DFT results

- CaBi2F8 (space group C2/m): r2SCAN nearest neighbours (Bi–F) 2.29 Å, nearest neighbours (Ca–F) 2.36 Å
- LiUCl6 (space group C2): HSE06 calculated least direct gap 3.56 eV